Q: What does r2SCAN give for a Ga atom (with a share of the trapped electrons; neighbours O at 1.90, 1.93 and 1.94 Å; nearest metal Zn at 2.49 Å; 3.8 Å from the defect) at an O vacancy (charge 0; the missing O was bonded to 2 Ga and 1 Zn; nearest metals Ga at 2.3 Å, Zn at 2.7 Å, Ga at 3.1 Å, Ga at 3.2 Å and Zn at 3.5 Å) in amorphous InGaZnO4 (remark: not checked against measurements; a learned potential made the glass; includes a lasting rearrangement of the glass; with the core hole its sign may differ)?
A: The initial-state Ga 1s binding-energy shift (relative to its element's mean in the defect-free film) is -0.23 eV and the initial-state Ga 1s binding-energy shift (relative to the same atom without the defect) is -0.17 eV.

Task: estimate the r2SCAN result for O-site N in amorphous Ga-Zn mixed oxide ([Ga]:[Zn] = 2:1) (defect with q = 0, N coordination: 2 × Ga (1.87, 1.88 Å) + 1 × Zn (1.93 Å)) (remark: a learned potential made the glass).
Answer: Bader charge of that N -1.17 e

Q: What does transition-state theory on rev-vdW-DF2//r2SCAN+rVV10 give for MoO2Cl2 adsorbed on a full inhibitor layer of ethanol (bound by EtOH + OH* → C2H5O* + H2O; 3.4 per nm²) on a-WO3 surface (4.1 OH nm⁻²) representing the native oxide of tungsten (1.46 nm² of surface per supercell) (remark: not checked against measurements; one patch of a glass that a learned potential made; with estimated vibrations)?
A: The Arrhenius activation energy of molecular desorption (400 °C) is 0.58 eV, the log10 of the rate constant of molecular desorption in s⁻¹ (250 °C) is 11.5 and the log10 of the rate constant of molecular desorption in s⁻¹ (400 °C) is 12.8.

Q: What does rev-vdW-DF2 give for SiHF* dissociation to SiH* + F* at the (110) surface of molybdenum (remark: not checked against measurements)?
A: The reaction energy (each species adsorbed separately) is 0.14 eV.

Task: estimate the r2SCAN+rVV10//rev-vdW-DF2 result for an adlayer of acac on Al-terminated RuAl(100) (1.07 nm² cell, acac: acetylacetonate) (remark: not checked against measurements).
Answer: mean formation energy per adsorbate (0.9 per nm², against CH4(g), H2O(g) and H2(g)) 3.69 eV, mean formation energy per adsorbate (2.8 per nm², against CH4(g), H2O(g) and H2(g)) 3.40 eV and mean formation energy per adsorbate (3.7 per nm², against CH4(g), H2O(g) and H2(g)) 3.89 eV

Task: estimate the r2SCAN+rVV10 result for a surface Ru atom (bonded to H and 9 Ru; level with the adsorbate-free surface's top heavy atom; one of 2 alike) beside reacted SiH2(NEt2)2 (split into C8H20N2Si (on Ru) and 2 × H (on Ru)) on adsorbate-free Ru (0001) facet (adsorbed at an areal density of 0.63/nm²) (remark: other products may be lower).
Answer: bond length Ru-H 1.97 Å, shortest bond length Ru-Ru 2.56 Å and longest bond length Ru-Ru 2.75 Å

Task: estimate the transition-state theory on HSE06-D3(BJ)//r2SCAN+rVV10 result for tricarbonyl(1,3-cyclohexadiene)ruthenium adsorbed on a full inhibitor layer of bis(dimethylamino)dimethylsilane (bound by SiMe2(NMe2)2 + H* → SiC4H12N* + C2H7N; 0.7 per nm²) on SiOCH model surface of methylated a-SiO2 (2.8 Si-CH3/nm², 1.4 OH/nm²) (1.45 nm² slab cell, gas phase at 10 Pa) (remark: not checked against measurements; one patch of a glass that a learned potential made; the slab may have a lower form; with estimated vibrations).
Answer: log10 of the equilibrium fractional coverage by the intact molecule, ignoring reactions (250 °C) -8.3

Task: estimate the r2SCAN-D4//PBE0-D3(BJ) result for the gas-phase reaction InH2(vinyl) → InH + C2H4 (remark: not checked against measurements).
Answer: reaction enthalpy at 298 K -5.6 kJ/mol

Task: estimate the r2SCAN result for an O atom (bonded to 3 In and 1 Zn; 3.05 Å from the defect) at interstitial H (charge +1; as a hydroxyl; nearest metals Zn at 2.2 Å, Zn at 2.3 Å, In at 2.4 Å, Zn at 2.8 Å and In at 2.9 Å) in amorphous InZnO_x (In/Zn = 1/1) (remark: such values missed their lab check; a learned potential made the glass; the sign means little, as η is near 1).
Answer: quadrupole coupling C_Q of ¹⁷O -1.90 MHz and field-gradient asymmetry η 0.93

Q: What does r2SCAN+rVV10 give for one V atom on a freestanding ML h-BN membrane with a double-vacancy (DV) defect (in its adsorbed configuration) (remark: this method missed its lab check)?
A: The distance from the sheet's mid-plane is 0.88 Å.

Task: estimate the LAK on r2SCAN geometries result for an O atom (bonded to 2 In and 1 Ga; 3.71 Å from the defect) at an O vacancy (charge +2; the missing O was bonded to 2 In and 2 Zn; nearest metals Zn at 2.3 Å, In at 2.5 Å, Zn at 2.6 Å, In at 3.1 Å and In at 3.3 Å) in amorphous In-Ga-Zn oxide (In:Ga:Zn = 4:2:3) (remark: such values missed their lab check; a learned potential made the glass; the sign means little, as η is near 1).
Answer: quadrupole coupling C_Q of ¹⁷O -3.00 MHz

Task: estimate the ωB97M-V//ωB97X-D3(BJ) result for the gas-phase dissociation CH2ClBr⁺ → CHClBr⁺ + H (remark: not checked against measurements).
Answer: dissociation energy at 0 K 1.76 eV